DFT results

Re on the Nb site in B-Nb<sub>2</sub>O<sub>5</sub> (C2/c) (growth conditions chosen to minimise the dopant's formation energy, chemical potentials of -0.71 eV (Re) and -4.83 eV (Nb) referenced to the elements) was studied in r2SCAN with HSE06 band edges (remark: not converged with the cell's size; not checked against measurements), where its energy of formation for net charge -3 with the electron chemical potential at the VBM equals 11.58 eV.

Within HSE06 on r2SCAN geometries, an In atom (bonded to 5 O; 3.20 Å from the defect) at interstitial H (charge -1; as a hydroxyl; nearest metals Zn at 2.5 Å, Zn at 2.6 Å, Ga at 2.7 Å, In at 2.9 Å and Zn at 3.0 Å) in amorphous 1:1:2 indium-gallium-zinc oxide (remark: such values missed their lab check, which had only other elements; a learned potential made the glass; metals trap two of the electrons, and in HSE06 such forms are almost never as stable as charge +1; includes a lasting rearrangement of the glass) is found to have an indium-115 quadrupolar coupling C_Q of 214 MHz.

The band of the O-H stretch of hydrogen-bonded OH bonded to Si (the lower in wavenumber of 2 such; one mode per cell) at the reacting site after the step O-SiMe3* + SiH2(NEt2)2 → O-SiH2(NEt2)* + SiMe3(NEt2) (earlier: SiMe3(NMe2) binds at O-H and loses NMe2 as HNMe2) on α-cristobalite SiO2(101) with 4.9 single silanols per nm² (1.6 nm² cell) was studied in rev-vdW-DF2 (remark: such values missed their lab check in r2SCAN+rVV10; the product may have lower forms), where its ω<sub>harm</sub> equals 2779 1/cm.

Within HSE06, Zn on Si's site next to interstitial Co in diamond cubic Si (Fd-3m) (in its lowest form at each charge) (remark: the spin is unsure; a charge isn't stable at this strain) is found to have an ε(+1/0) − E<sub>VBM</sub> at -2% (001) biaxial strain, lowest-energy orientation of -0.046 eV, an ε(+1/0) − E<sub>VBM</sub> at +2% (001) biaxial strain, lowest-energy orientation of -0.106 eV and a (+1/0) charge transition level above the VBM at -1% strain under uniaxial stress along [110], most favorable defect orientation of -0.011 eV.